Calculated properties

formula	symmetry	theory	average electron effective mass [m₀]
SnSiGe2O8	No. 44	PBEsol	0.25